First-principles data

| compound | symmetry | system | functional | remark | formation energy with Fermi level in mid gap [eV] |
|---|---|---|---|---|---|
| monoclinic yttrium tungsten nitride (YWN₃) | C2/c | point defect W_{N}, 8f site at (0.13, 0.24, 0.15), most favorable growth conditions for the defect | r²SCAN with HSE06 band edges | further charges may be stable | 4.13 |
| CaSiN2 | Pbca | Ni on Ca's site, site 8c at 0.24 0.51 0.57, in the growth that favours it most | r²SCAN with HSE06 band edges | further charges may be stable | 1.42 |
| monoclinic barium gallium oxide (Ba₄Ga₂O₇) | P2₁/c | point defect Sn_{Ga}, lattice site 4e (0.07, 0.07, 0.2), growth environment where the defect forms most readily | r²SCAN with HSE06 band edges | further charges may be stable | 0.71 |
| Cu2ZnSnSe3S | P1 | Cu vacancy, site 1a at 0.3 0.76 0.53, in the growth that favours it most | r²SCAN with HSE06 band edges | - | 0.40 |
| orpiment (arsenic trisulfide) | - | point defect Mg_{As}, lattice site 4e (0.1, 0.31, 0.23), growth environment where the defect forms most readily | r²SCAN+rVV10 with HSE06 band edges | - | 1.32 |
| half-Heusler NbRuSb | F-43m | point defect V_{Sb}, in the growth regime where the defect forms most readily | r²SCAN with HSE06 band edges | - | 4.54 |
| cryolite-type sodium hexafluoroscandate | - | point defect Fᵢ, in the growth regime where the defect forms most readily | r²SCAN with HSE06 band edges | - | -0.54 |
| cubic Na₃SbO₃ | I-43m | point defect V_{Na}, in the growth regime where the defect forms most readily | r²SCAN with HSE06 band edges | further charges may be stable | 1.10 |
| orthorhombic barium neodymium gallium oxide (BaNdGaO₄) | P2₁2₁2₁ | point defect Hᵢ, in the growth regime where the defect forms most readily | r²SCAN with HSE06 band edges | - | 1.04 |
| tetragonal gallium monoxide | P4₁2₁2 | point defect V_{O}, in the growth regime where the defect forms most readily | r²SCAN with HSE06 band edges | - | 1.14 |
| orthorhombic hafnium oxide | Pca2₁ | point defect Auᵢ, in the growth regime where the defect forms most readily | r²SCAN with HSE06 band edges | further charges may be stable | 7.37 |
| BaSn2O2(OH)2 | P21/m | C on O's site, site 2e at 0.79 0.25 0.71, in equilibrium with the phases into which the crystal would decompose | r²SCAN+rVV10 with HSE06 band edges | - | 2.47 |
| rhombohedral potassium zinc arsenide (K₄ZnAs₂) | R-3m | point defect V_{As}, in the growth regime where the defect forms most readily | r²SCAN+rVV10 with HSE06 band edges | further charges may be stable | 0.28 |
| ilmenite-type CuVO₃ | R-3 | point defect Hᵢ, in the growth regime where the defect forms most readily | r²SCAN with HSE06 band edges | - | 0.82 |
| rhombohedral BaHf(BO₃)₂ | R-3c | point defect V_{O}, in the growth regime where the defect forms most readily | r²SCAN with HSE06 band edges | further charges may be stable | 1.44 |
| hexagonal calcium gallium nitride (Ca₆GaN₅) | P6₃/mcm | point defect Gaᵢ, in the growth regime where the defect forms most readily | r²SCAN with HSE06 band edges | further charges may be stable | 1.28 |